First-principles data

| Compound | Symmetry | Case | Method | Remark | Result |
|---|---|---|---|---|---|
| Ru (0001), bare | - | reaction Ti(NMe2)4 → C8H23N4Ti* + H* (by C-H scission; Ti(NMe2)4 = tetrakis(dimethylamido)titanium) at a full inhibitor layer of acetylacetone (enol) (bound by Hacac → C5H7O2* + ½ H2; 2.5 per nm²), 1.57 nm² supercell | r²SCAN+rVV10 | the inhibitors move aside, over an unknown barrier | transition-state C–H distance (reacting atoms) 1.65 angstrom; transition-state H–Ru distance (reacting atoms) 2.11 angstrom; transition-state C–Ru distance (reacting atoms) 3.04 angstrom |
| hydroxylated (101) surface of α-cristobalite SiO2, 4.9 OH nm⁻², all single silanols | - | reaction O-SiH2(NHtBu)* → O-SiH2(NH2)* + Me2C=CH2 (alkene elimination; following O-H* + SiH2(NHtBu)2 → O-SiH2(NHtBu)* + tBuNH2; the grafted Si is bonded to one O of the surface), 1.63 nm² surface cell | ωB97M-V//r²SCAN+rVV10 | not checked against measurements | net reaction energy to the desorbed, separated products 0.90 eV; reaction energy to the adsorbed products, before desorption 0.58 eV; energy of desorption of the gaseous product 0.32 eV |
| gas-phase reaction AlH2(OtBu) → AlH + tBuOH | - | - | r²SCAN-D4//PBE0-D3(BJ) | not checked against measurements | ΔH‡_298K for a single step 276.7 kJ/mol |
| gaseous Mo(CO)6 | - | name: hexacarbonylmolybdenum | ωB97M-V//ωB97X-D3(BJ) | far from the other functionals | first vertical ionization energy 8.34 eV; IP_ad 7.96 eV |
| Rh | Fm-3m, #225 | Rh-site W impurity at the 60° dislocation (b = 1/2⟨110⟩), Burgers vector b = 1/2⟨110⟩, ξ = ⟨110⟩, glide on (111), linear defect density of 1 per 8.0 Å | r²SCAN on PBEsol geometries | this method missed its lab check in other metals | defect–dislocation interaction energy, with attraction counted as positive 0.30 eV |
| ring fragment cyclo[CH2CH2CH2CHCH] adsorbed on the Si-terminated NbSi2(10-12) facet | - | - | rev-vdW-DF2 | - | shortest adsorbate-to-substrate C–Si bond distance 1.94 angstrom; shortest adsorbate-to-substrate C–Nb bond distance 2.81 angstrom; shortest adsorbate-to-substrate H–Nb bond distance 2.22 angstrom; longest C–C bond in the adsorbed species 1.57 angstrom |
| β-Ga2O3 | C2/m, #12 | P_i migration, path: the lowest for long-range travel along one line, charge +3 | r²SCAN | not checked against measurements | diffusion barrier 2.00 eV; migration volume (positive if pressure raises the barrier) -7.9 Å^3; rate of change of the diffusion barrier with equibiaxial tensile strain in the (001) plane 221 meV/%; slope of the hopping barrier versus tensile strain for uniaxial loading along [100] 28 meV/% |
| an adlayer of AlCl on Al-terminated RuAl(100) | - | 1.07 nm² cell | RPBE//rev-vdW-DF2 | not checked against measurements | mean adsorption energy (per adsorbate, negative for favorable adsorption) at a surface density of 0.9 nm⁻² -1.08 eV; mean adsorption energy (per adsorbate, negative for favorable adsorption) at a surface density of 3.7 nm⁻² -1.72 eV; mean adsorption energy (per adsorbate, negative for favorable adsorption) at a surface density of 4.7 nm⁻² -1.67 eV; mean adsorption energy (per adsorbate, negative for favorable adsorption) at a surface density of 5.6 nm⁻² -1.60 eV; mean adsorption energy (per adsorbate, negative for favorable adsorption) at a surface density of 6.5 nm⁻² -1.59 eV; mean adsorption energy (per adsorbate, negative for favorable adsorption) at a surface density of 8.4 nm⁻² -1.36 eV |
| a parallel bilayer of MoSe2 in AbA BcB stacking | - | under a vertical pressure of 2 GPa, sites lettered from the bottom, anions in capitals | optB86b-vdW | not checked against measurements | VB edge position relative to E_vac on the upper side -5.184 eV; E_CBM − E_vac (top side) -4.160 eV |
| the reaction Sc(MeCp)3(g) + 3/2 [AlCl3]2(g) + 3 H2(g) → Al3Sc(s) + 3 cyclo[C(CH2)CHCHCHCH](g) + 9 HCl(g) | - | - | optB88-vdW//rev-vdW-DF2 | this method missed its lab check, putting depositions too far uphill | ΔE_el for the reaction 17.16 eV; free energy of reaction, ΔG_r, at 200 °C and a partial pressure of 1 bar for each gas 12.07 eV; free energy of reaction, ΔG_r, at 300 °C and a partial pressure of 1 bar for each gas 11.12 eV; free energy of reaction, ΔG_r, at 400 °C and a partial pressure of 1 bar for each gas 10.18 eV |
| the aqueous cleavage of the Si-Si bond of SiH3-SiH3 (a cluster model of silicon) by OH⁻ with N(CH3)4⁺ | - | 3 further explicit waters, etchant at 1 mol/L, its parts already together, associative path | B3LYP-D4/C-PCM | this method missed its lab check | Gibbs free energy at 25 °C of the upper point relative to the lower point (points taken from the ωB97M-V barrier) 57.0 kJ/mol |
| two-atom system of uncharged B and Al in free space | - | spin-polarized (unrestricted), lowest state found | scalar-relativistic r²SCAN | - | expectation value of the total spin-squared operator S² at r = 0.7 Å 2.01; expectation value of the total spin-squared operator S² at r = 0.8 Å 2.01; expectation value of the total spin-squared operator S² at r = 0.9 Å 2.01; expectation value of the total spin-squared operator S² at r = 1 Å 2.01; expectation value of the total spin-squared operator S² at r = 1.1 Å 2.01; expectation value of the total spin-squared operator S² at r = 1.2 Å 2.02 |
| amorphous InGaZnO4 with a low mass density of 5.53 g cm⁻³ | - | In atom (bonded to 5 O; 3.96 Å from the defect) at an O vacancy holding two H (charge 0; as two H on metals; the missing O was bonded to 4 In; nearest metals In at 2.1 Å, In at 2.3 Å, In at 2.3 Å, In at 2.5 Å and Zn at 3.5 Å) | r²SCAN | not checked against measurements; a learned potential made the glass; the structure isn't a minimum in HSE06; with the core hole its sign may differ | initial-state In 1s core-level binding energy shift relative to the In average in the defect-free film 0.18 eV; initial-state ΔBE(In 1s) vs. the same atom without the defect 0.00 eV |
| H at an interstitial site in amorphous In-Ga oxide (In:Ga = 1:2 at. ratio) | - | - | DD-PBE0 | a learned potential made the glass; the activation energy is too high, to judge by measurements | spread (σ) between samples of the long-range migration energy barrier from the most stable site, charge +1 0.21 eV |
| HfCp2Cl2 adsorbed on β-Si3N4(0001) with 6.0 F and 6.0 NH per nm² | - | adsorbed as the whole molecule, 0.67 per square nanometre | r²SCAN+rVV10 | not checked against measurements | electronic adsorption energy ΔE_ads, exothermic negative -0.71 eV |
| a shorted capacitor of polar (Pca21) Hf0.5Zr0.5O2 (001) between Ti-ended TiN(111) electrodes | - | 4 cation planes thick, ordered alloy, rock-salt TiN strained to fit the film, abrupt single-domain model, polarization counted from cubic fluorite, polarity named as it started, at the interface that the polarization points away from | r²SCAN+rVV10 | not checked against measurements; the film didn't stay uniform, so its phase and any polarization are only the starting ones; the film reconstructed here | interfacial separation (outermost film cations to first electrode plane) 2.74 angstrom; buckling of the first electrode layer 0.19 angstrom; σ_Bader (electrode half next to the interface) 5.99 e/nm²; mean QTAIM charge of the outermost O atoms in the film -1.41 e; Δz_max of the film's O beyond its outermost cations 1.65 angstrom |
| clean TiN(100) | - | C atom (bonded to 2 H, N and C; one of 2 alike) of intact adsorbed trimethyl(pyrrolidino)silane, areal coverage of 0.86 per square nanometer | r²SCAN ΔSCF on r²SCAN+rVV10 geometries | its lab check passed, but had no case like this; the hole is probably overscreened in this small cell | C 1s core-level binding energy relative to E_F (calibrated against one experimental peak) 287.16 eV |
| unsupported (100) nanosheet comprising 6 cationic layers of antipolar Pbca-ZrO2 | - | indexed with a = 10.1 Å, b = 5.3 Å, c = 5.1 Å, clean slab biaxially strained by +1.5% | HSE06 on r²SCAN+rVV10 geometries | not checked against measurements; the k-mesh can miss a band edge | E_ea relative to the bulk conduction-band edge (mean of both sides) 3.24 eV |
| gas-phase reaction BH2(OEt) → BH2(OH) + C2H4 | - | - | PBE0-D3(BJ) | not checked against measurements | ΔH‡_298K for a single step 258.9 kJ/mol; ΔS‡ (298 K, 1 bar), one step 7 J/(mol K) |
| gas-phase dissociative ionization e⁻ + YHEt2 → YEt2 + H⁺ + 2 e⁻ | - | - | ωB97M-V//ωB97X-D3(BJ) | not checked against measurements | E_th (thermochemical, 0 K) 16.68 eV |
| loss of a C atom from CCCC* to the Si-terminated TaSi2(10-12) surface, leaving CCC* + C* | - | - | harmonic transition-state theory on RPBE//rev-vdW-DF2 | the surface itself rearranges | log10 of the forward rate coefficient in s⁻¹ at 200 °C -4.2; log10 of the forward rate coefficient in s⁻¹ at 300 °C -1.1; log10 of the forward rate coefficient in s⁻¹ at 400 °C 1.1 |
| NH2/OH/NH-terminated amorphous Si2N2O (1.7, 3.4 and 3.4 groups/nm², respectively) | - | SiH3Cl adsorbed, 1.18 nm² surface unit cell, gas-phase pressure of 10 Pa | transition-state theory on r²SCAN+rVV10 | not checked against measurements; one patch of a glass that a learned potential made; the slab has a lower form | log10(equilibrium coverage) of the molecularly adsorbed species at 250 °C, as a fraction of sites and with reactions neglected -8.1 |
| H2S on the aminated (001) surface of monoclinic HfO2, carrying 3.8 bridging NH2 and 3.8 bridging OH groups per nm² | - | adsorbed as the whole molecule, 0.95 per square nanometre | r²SCAN+rVV10 | not checked against measurements; the surface is metastable, as it has a lower form | electronic adsorption energy ΔE_ads, exothermic negative -0.53 eV |
| SiH3/CoSi2(111) adsorption system, bare substrate with Si-Co-Si trilayer termination | - | adsorbed as the whole molecule, 0.91 per square nanometre | r²SCAN+rVV10 | - | Q_Bader(adsorbate), net -0.15 e; Δφ upon adsorption -0.35 eV; magnitude of the net Hirshfeld spin moment on the adsorbate 0.00 Bohr magnetons |